Computed values

Q: What does r²SCAN give for the (100) surface of Ba3SrTi4O12 [I4mm]?
A: The energy of adsorption E_ad of H bound to an anion is 0.62 eV.